Relaxed structures from a DFT study of interstitial Be at the 90° Shockley partial in Si (Fd-3m)

They can include metastable forms and reference structures, such as a clean host or a free molecule. Learned potentials proposed many of the starting structures, and made any amorphous part.

The defect in the dipole's cell (BeSi576, charge +1, net moment 1 μB), relaxed in r2SCAN:
577
Lattice="18.8602 -18.9094 0.0129 21.0645 18.9094 -0.0214 0 0 15.3992" pbc="T T T"
Si 19.643 -16.152 0.025
Si 21.831 -15.351 0.023
Si 15.07 -12.998 0.02
Si 21.737 -12.996 0.015
Si 17.293 -12.204 0.021
Si 23.921 -12.17 0.011
Si 10.551 -9.864 0.02
Si 17.261 -9.839 0.014
Si 23.891 -9.83 0.004
Si 19.487 -9.055 0.01
Si 19.516 -6.694 0.008
Si 28.317 -5.974 0.007
Si 8.261 -5.885 0.012
Si 15.07 -5.896 0.004
Si 21.744 -5.905 0.002
Si 8.187 -3.511 0.001
Si 15.168 -3.53 0.002
Si 21.845 -3.545 0
Si 3.683 -2.759 0.024
Si 17.441 -2.756 0
Si 17.736 -0.406 0.008
Si 36.667 -0.414 0.016
Si 1.091 0.396 0.038
Si 20.257 2.748 0.001
Si 34.011 2.712 0.023
Si 7.342 2.788 0.002
Si 13.745 2.894 0.014
Si 29.323 3.443 0.029
Si 22.506 3.545 -0.002
Si 36.227 3.546 0.014
Si 15.953 3.606 0.003
Si 29.362 5.838 0.016
Si 16.016 5.941 0.005
Si 22.616 5.903 0
Si 31.612 6.643 0.004
Si 18.226 6.71 0
Si 24.86 6.679 0.002
Si 24.893 9.045 0.002
Si 18.249 9.056 0.003
Si 13.847 9.824 0.021
Si 20.457 9.849 -0.002
Si 27.129 9.827 0.014
Si 13.826 12.16 0.046
Si 20.424 12.204 -0.001
Si 27.105 12.203 0.003
Si 16.021 12.938 -0.007
Si 22.633 12.993 -0.002
Si 22.54 15.352 -0.002
Si 18.109 16.137 -0.001
Si 30.527 -2.91 0.088
Si 3.355 -0.4 0.086
Si 7.633 0.426 0.074
Si 13.349 0.612 0.261
Si 30.936 -0.648 0.499
Si 11.136 0.616 1.255
Si 11.72 -3.425 1.806
Si 10.579 2.867 1.759
Si 18.426 -12.988 1.942
Si 25.025 -12.962 1.922
Si 13.903 -12.254 1.945
Si 20.633 -12.199 1.938
Si 13.894 -9.861 1.933
Si 20.597 -9.843 1.932
Si 27.185 -9.824 1.902
Si 16.134 -9.062 1.941
Si 29.404 -9.107 1.921
Si 9.432 -9.041 1.945
Si 22.805 -9.046 1.931
Si 29.39 -6.788 1.922
Si 16.166 -6.686 1.94
Si 22.827 -6.697 1.927
Si 9.436 -6.637 1.932
Si 18.413 -5.908 1.934
Si 25.043 -5.918 1.917
Si 11.688 -5.824 1.87
Si 25.12 -3.566 1.914
Si 18.516 -3.544 1.936
Si 33.78 -2.898 1.935
Si 20.766 -2.752 1.923
Si 27.338 -2.803 1.921
Si 14.057 -2.701 1.906
Si 33.384 -0.594 1.87
Si 21.038 -0.4 1.907
Si 27.544 -0.449 1.857
Si 23.308 0.391 1.854
Si 37.726 0.406 1.93
Si 23.615 2.74 1.912
Si 4.078 2.759 1.938
Si 16.966 2.756 1.933
Si 32.756 3.388 1.944
Si 19.192 3.547 1.928
Si 25.907 3.493 1.905
Si 6.229 3.605 1.906
Si 12.713 3.729 1.919
Si 32.725 5.805 1.93
Si 19.297 5.902 1.926
Si 25.987 5.869 1.916
Si 12.736 6.036 1.927
Si 14.95 6.74 1.931
Si 21.521 6.698 1.924
Si 8.343 6.763 1.86
Si 28.268 9.03 1.937
Si 14.955 9.068 1.941
Si 21.556 9.057 1.926
Si 17.155 9.845 1.927
Si 23.781 9.845 1.925
Si 17.123 12.188 1.928
Si 23.757 12.21 1.926
Si 19.314 12.988 1.925
Si 25.981 13.007 1.928
Si 19.218 15.338 1.922
Si 21.403 16.143 1.921
Si 21.093 18.502 1.931
Si 16.332 -16.144 1.951
Si 18.532 -15.344 1.951
Si 31.584 -6.033 2.017
Si 31.598 -3.7 1.998
Si 4.836 -3.536 1.953
Si 7.06 -2.707 1.959
Si 14.529 -0.373 2.007
Si 4.483 0.413 2.006
Si 16.745 0.402 1.957
Si 30.4 2.676 2.005
Si 28.249 6.629 1.956
Si 6.796 -0.341 2.11
Si 29.708 0.401 2.244
Be 31.389 -1.105 2.688
Si 11.234 -0.342 3.462
Si 9.47 3.681 3.694
Si 26.094 -9.067 3.834
Si 12.777 -9.032 3.849
Si 26.094 -6.737 3.842
Si 12.792 -6.632 3.826
Si 28.314 -6.036 3.844
Si 28.332 -3.722 3.822
Si 21.843 -3.552 3.845
Si 24.069 -2.762 3.839
Si 10.66 -2.649 3.754
Si 24.275 -0.408 3.818
Si 36.678 -0.406 3.85
Si 26.487 0.375 3.761
Si 34.418 0.368 3.777
Si 20.269 2.748 3.85
Si 34.015 2.714 3.849
Si 13.685 2.782 3.825
Si 22.52 3.542 3.838
Si 36.232 3.543 3.848
Si 22.627 5.905 3.843
Si 9.451 6.006 3.762
Si 18.208 6.688 3.849
Si 24.874 6.684 3.839
Si 11.644 6.77 3.848
Si 18.239 9.038 3.849
Si 24.911 9.06 3.844
Si 27.148 12.252 3.848
Si 22.623 12.985 3.849
Si 22.524 15.341 3.847
Si 19.653 -16.145 3.877
Si 21.838 -15.342 3.874
Si 15.076 -13.003 3.865
Si 21.738 -12.991 3.864
Si 17.298 -12.208 3.866
Si 23.93 -12.193 3.857
Si 10.548 -9.87 3.866
Si 17.266 -9.845 3.861
Si 23.893 -9.849 3.852
Si 19.49 -9.059 3.857
Si 19.519 -6.7 3.854
Si 15.054 -5.87 3.863
Si 21.743 -5.906 3.851
Si 8.323 -5.804 3.866
Si 34.834 -3.62 3.889
Si 15.126 -3.493 3.868
Si 8.312 -3.389 3.857
Si 3.659 -2.767 3.869
Si 17.42 -2.743 3.862
Si 3.34 -0.406 3.877
Si 17.719 -0.393 3.917
Si 1.109 0.405 3.858
Si 13.431 0.425 3.899
Si 19.989 0.397 3.866
Si 26.979 2.7 3.864
Si 7.297 2.891 3.858
Si 15.901 3.555 3.853
Si 29.358 5.819 3.909
Si 15.993 5.907 3.855
Si 31.61 6.635 3.861
Si 11.64 9.09 3.854
Si 13.856 9.817 3.872
Si 20.447 9.838 3.851
Si 27.15 9.859 3.854
Si 13.849 12.142 3.908
Si 20.417 12.193 3.851
Si 16.031 12.95 3.866
Si 18.126 16.145 3.85
Si 30.491 -2.883 3.999
Si 29.322 3.414 3.967
Si 7.705 0.601 4.126
Si 29.929 -0.593 4.511
Si 9.908 0.606 5.125
Si 27.666 -0.612 5.502
Si 10.446 2.85 5.627
Si 11.71 -3.435 5.739
Si 27.314 -2.9 5.746
Si 33.467 -0.421 5.739
Si 8.359 6.748 5.711
Si 16.317 -16.149 5.803
Si 18.522 -15.351 5.802
Si 18.421 -12.993 5.795
Si 25.025 -12.945 5.795
Si 13.946 -12.205 5.788
Si 20.629 -12.205 5.791
Si 20.59 -9.85 5.785
Si 13.916 -9.83 5.773
Si 27.196 -9.828 5.755
Si 22.798 -9.059 5.777
Si 29.402 -9.064 5.786
Si 9.43 -9.048 5.791
Si 16.152 -9.047 5.783
Si 16.18 -6.681 5.777
Si 22.816 -6.713 5.776
Si 29.399 -6.74 5.794
Si 9.434 -6.646 5.787
Si 31.602 -5.992 5.833
Si 18.424 -5.906 5.778
Si 25.028 -5.945 5.768
Si 11.681 -5.832 5.764
Si 4.821 -3.553 5.785
Si 25.096 -3.609 5.762
Si 18.529 -3.547 5.775
Si 20.778 -2.752 5.772
Si 33.736 -2.784 5.787
Si 7.029 -2.71 5.774
Si 14.017 -2.696 5.816
Si 21.055 -0.402 5.784
Si 4.321 0.407 5.83
Si 16.586 0.408 5.841
Si 23.29 0.406 5.766
Si 37.764 0.409 5.766
Si 16.953 2.75 5.78
Si 4.083 2.772 5.787
Si 23.596 2.754 5.773
Si 19.188 3.54 5.772
Si 25.87 3.528 5.772
Si 32.87 3.51 5.795
Si 6.239 3.629 5.802
Si 12.659 3.582 5.752
Si 12.704 5.927 5.758
Si 19.295 5.898 5.773
Si 25.971 5.894 5.774
Si 32.788 5.884 5.781
Si 14.916 6.696 5.78
Si 21.522 6.688 5.77
Si 28.228 6.661 5.804
Si 14.938 9.036 5.794
Si 21.556 9.048 5.773
Si 28.259 9.048 5.784
Si 17.147 9.813 5.776
Si 23.781 9.833 5.772
Si 17.128 12.154 5.778
Si 23.753 12.198 5.771
Si 19.313 12.984 5.777
Si 25.973 12.992 5.772
Si 19.227 15.34 5.776
Si 21.414 16.145 5.777
Si 21.148 18.511 5.778
Si 31.614 -3.664 5.887
Si 6.529 -0.375 5.887
Si 14.265 -0.334 5.944
Si 30.643 2.678 5.875
Si 31.275 0.375 6.161
Si 9.813 -0.374 7.311
Si 26.762 0.338 7.526
Si 10.409 -2.682 7.597
Si 24.441 -0.411 7.628
Si 34.533 0.374 7.644
Si 9.466 3.675 7.586
Si 9.443 5.997 7.638
Si 19.65 -16.148 7.729
Si 21.837 -15.346 7.725
Si 15.076 -12.993 7.72
Si 21.743 -12.99 7.716
Si 17.298 -12.2 7.72
Si 23.927 -12.162 7.712
Si 10.55 -9.863 7.718
Si 17.264 -9.835 7.713
Si 23.9 -9.82 7.705
Si 12.786 -9.052 7.699
Si 19.49 -9.052 7.71
Si 26.107 -9.04 7.68
Si 12.814 -6.667 7.675
Si 19.518 -6.692 7.708
Si 26.126 -6.701 7.693
Si 8.26 -5.884 7.712
Si 15.07 -5.896 7.704
Si 21.746 -5.902 7.702
Si 28.339 -5.934 7.712
Si 28.39 -3.589 7.714
Si 34.822 -3.634 7.692
Si 8.186 -3.511 7.701
Si 15.167 -3.53 7.702
Si 21.853 -3.544 7.697
Si 3.685 -2.759 7.727
Si 17.44 -2.756 7.7
Si 24.09 -2.754 7.685
Si 17.735 -0.406 7.709
Si 36.742 -0.41 7.691
Si 19.972 0.399 7.689
Si 20.258 2.748 7.7
Si 27.023 2.696 7.656
Si 34.025 2.709 7.726
Si 7.341 2.789 7.703
Si 13.745 2.893 7.713
Si 29.333 3.431 7.732
Si 22.507 3.545 7.699
Si 15.953 3.606 7.702
Si 36.234 3.553 7.714
Si 29.364 5.829 7.714
Si 16.016 5.941 7.704
Si 22.616 5.903 7.7
Si 31.611 6.645 7.702
Si 11.647 6.739 7.677
Si 18.226 6.71 7.7
Si 24.861 6.677 7.702
Si 24.893 9.044 7.702
Si 11.644 9.062 7.683
Si 18.25 9.055 7.704
Si 13.848 9.829 7.716
Si 20.458 9.848 7.699
Si 27.129 9.826 7.712
Si 13.829 12.164 7.749
Si 20.426 12.202 7.702
Si 27.104 12.203 7.702
Si 16.025 12.941 7.69
Si 22.635 12.993 7.7
Si 22.542 15.351 7.702
Si 18.117 16.135 7.698
Si 30.599 -2.847 7.834
Si 3.367 -0.399 7.798
Si 1.111 0.401 7.76
Si 7.63 0.426 7.776
Si 13.348 0.612 7.96
Si 31.144 -0.608 8.349
Si 11.136 0.616 8.954
Si 33.338 -0.605 9.388
Si 11.72 -3.425 9.506
Si 10.58 2.867 9.458
Si 18.426 -12.988 9.643
Si 25.025 -12.961 9.622
Si 13.9 -12.253 9.642
Si 20.633 -12.198 9.638
Si 13.894 -9.861 9.632
Si 20.598 -9.843 9.632
Si 27.186 -9.823 9.601
Si 16.134 -9.062 9.64
Si 29.404 -9.1 9.618
Si 9.432 -9.041 9.644
Si 22.806 -9.044 9.631
Si 29.4 -6.781 9.621
Si 16.166 -6.686 9.64
Si 22.832 -6.694 9.626
Si 9.436 -6.637 9.631
Si 18.413 -5.908 9.633
Si 25.047 -5.912 9.616
Si 11.688 -5.824 9.57
Si 25.137 -3.56 9.614
Si 18.517 -3.544 9.633
Si 33.752 -2.896 9.629
Si 20.768 -2.752 9.619
Si 27.352 -2.786 9.635
Si 14.057 -2.701 9.606
Si 21.041 -0.401 9.606
Si 27.601 -0.429 9.564
Si 23.312 0.391 9.555
Si 37.716 0.404 9.644
Si 23.618 2.74 9.61
Si 4.079 2.759 9.64
Si 16.966 2.757 9.632
Si 32.736 3.389 9.635
Si 19.192 3.547 9.628
Si 25.911 3.49 9.606
Si 6.23 3.606 9.607
Si 12.713 3.729 9.617
Si 32.723 5.804 9.624
Si 19.297 5.901 9.626
Si 25.988 5.867 9.615
Si 12.736 6.036 9.625
Si 14.949 6.74 9.628
Si 21.521 6.698 9.625
Si 8.343 6.764 9.559
Si 28.268 9.029 9.635
Si 14.954 9.068 9.637
Si 21.556 9.057 9.627
Si 17.154 9.847 9.628
Si 23.781 9.845 9.625
Si 17.119 12.19 9.63
Si 23.758 12.209 9.628
Si 19.311 12.988 9.627
Si 25.981 13.006 9.629
Si 19.216 15.338 9.625
Si 21.401 16.142 9.625
Si 21.087 18.501 9.644
Si 16.329 -16.145 9.653
Si 18.53 -15.344 9.652
Si 31.591 -6.015 9.71
Si 4.837 -3.537 9.654
Si 7.06 -2.708 9.66
Si 14.529 -0.373 9.707
Si 4.486 0.413 9.718
Si 16.745 0.403 9.656
Si 30.386 2.651 9.718
Si 28.25 6.629 9.652
Si 31.58 -3.692 9.762
Si 6.797 -0.341 9.815
Si 29.796 0.348 9.985
Si 11.235 -0.342 11.162
Si 34.251 0.338 11.409
Si 9.471 3.68 11.394
Si 26.087 -9.075 11.532
Si 12.777 -9.031 11.548
Si 26.088 -6.748 11.54
Si 12.793 -6.631 11.525
Si 28.302 -6.047 11.539
Si 21.741 -5.908 11.548
Si 28.326 -3.741 11.538
Si 21.841 -3.552 11.541
Si 24.065 -2.761 11.531
Si 10.66 -2.649 11.454
Si 24.288 -0.407 11.513
Si 36.564 -0.418 11.51
Si 26.505 0.369 11.461
Si 20.27 2.748 11.549
Si 33.988 2.706 11.536
Si 13.686 2.783 11.524
Si 22.521 3.541 11.537
Si 36.213 3.532 11.544
Si 22.628 5.904 11.543
Si 9.451 6.004 11.46
Si 18.208 6.689 11.549
Si 24.875 6.683 11.538
Si 11.643 6.769 11.546
Si 18.238 9.039 11.549
Si 11.638 9.087 11.55
Si 24.911 9.059 11.544
Si 27.149 12.251 11.548
Si 22.522 15.341 11.548
Si 18.108 16.145 11.547
Si 19.648 -16.148 11.578
Si 21.834 -15.345 11.575
Si 15.066 -13.011 11.563
Si 21.734 -12.995 11.564
Si 17.29 -12.215 11.564
Si 23.926 -12.198 11.556
Si 10.548 -9.869 11.564
Si 23.888 -9.855 11.551
Si 17.262 -9.85 11.559
Si 19.487 -9.062 11.556
Si 19.518 -6.703 11.553
Si 15.054 -5.87 11.562
Si 8.324 -5.805 11.566
Si 34.816 -3.612 11.583
Si 15.127 -3.493 11.567
Si 8.313 -3.39 11.557
Si 3.658 -2.768 11.57
Si 17.421 -2.743 11.561
Si 3.33 -0.408 11.584
Si 17.72 -0.393 11.616
Si 1.092 0.401 11.572
Si 13.431 0.425 11.598
Si 19.99 0.397 11.564
Si 26.98 2.697 11.566
Si 7.298 2.89 11.558
Si 15.901 3.556 11.553
Si 29.355 5.827 11.608
Si 15.992 5.909 11.554
Si 31.608 6.636 11.555
Si 13.855 9.812 11.57
Si 20.445 9.839 11.552
Si 27.151 9.858 11.553
Si 13.841 12.134 11.599
Si 20.414 12.195 11.553
Si 16.018 12.955 11.563
Si 22.621 12.985 11.55
Si 30.458 -2.872 11.685
Si 29.314 3.429 11.66
Si 7.71 0.601 11.828
Si 29.887 -0.623 12.179
Si 9.912 0.606 12.826
Si 27.687 -0.622 13.205
Si 10.448 2.851 13.327
Si 11.711 -3.435 13.439
Si 27.279 -2.905 13.434
Si 33.404 -0.443 13.443
Si 8.356 6.742 13.41
Si 16.297 -16.157 13.497
Si 18.507 -15.36 13.5
Si 18.411 -13.001 13.493
Si 25.023 -12.949 13.494
Si 13.943 -12.206 13.487
Si 20.621 -12.212 13.49
Si 20.584 -9.856 13.484
Si 13.916 -9.83 13.472
Si 27.191 -9.836 13.452
Si 22.792 -9.065 13.475
Si 29.397 -9.076 13.484
Si 9.431 -9.048 13.491
Si 16.151 -9.049 13.482
Si 29.39 -6.756 13.485
Si 16.18 -6.681 13.477
Si 22.809 -6.719 13.474
Si 9.435 -6.647 13.488
Si 25.019 -5.951 13.464
Si 31.593 -6.013 13.529
Si 18.424 -5.906 13.477
Si 11.682 -5.832 13.464
Si 31.571 -3.692 13.549
Si 4.822 -3.554 13.484
Si 25.073 -3.615 13.459
Si 18.529 -3.548 13.474
Si 20.778 -2.752 13.47
Si 33.696 -2.803 13.489
Si 7.03 -2.711 13.473
Si 14.018 -2.695 13.516
Si 21.056 -0.403 13.482
Si 4.324 0.406 13.528
Si 16.587 0.408 13.54
Si 23.292 0.405 13.457
Si 37.66 0.39 13.45
Si 4.081 2.769 13.486
Si 16.953 2.751 13.479
Si 23.595 2.754 13.472
Si 19.188 3.54 13.471
Si 25.869 3.53 13.468
Si 32.86 3.515 13.489
Si 6.238 3.627 13.501
Si 12.66 3.583 13.451
Si 12.704 5.928 13.457
Si 19.295 5.898 13.472
Si 25.971 5.895 13.474
Si 32.785 5.887 13.477
Si 14.915 6.696 13.481
Si 21.522 6.688 13.469
Si 28.227 6.667 13.503
Si 14.937 9.037 13.493
Si 21.556 9.048 13.472
Si 28.259 9.051 13.485
Si 17.145 9.816 13.475
Si 23.781 9.833 13.471
Si 17.121 12.157 13.474
Si 23.753 12.197 13.47
Si 19.305 12.989 13.476
Si 25.974 12.991 13.472
Si 19.218 15.347 13.473
Si 21.405 16.146 13.474
Si 21.081 18.506 13.47
Si 6.531 -0.376 13.586
Si 14.265 -0.334 13.644
Si 30.629 2.704 13.57
Si 31.217 0.395 13.79
Si 9.816 -0.375 15.01
Si 26.753 0.337 15.208
Si 10.41 -2.682 15.297
Si 24.434 -0.41 15.326
Si 9.466 3.674 15.286
Si 9.442 5.996 15.338
Si 12.787 -9.052 15.399
Si 26.097 -9.056 15.378
Si 12.815 -6.667 15.375
Si 26.105 -6.722 15.389
Si 28.327 -3.641 15.392
Si 34.819 -3.637 15.38
Si 24.079 -2.754 15.384
Si 19.973 0.399 15.387
Si 34.427 0.362 15.376
Si 27.016 2.696 15.355
Si 11.647 6.737 15.378
Si 11.643 9.059 15.382
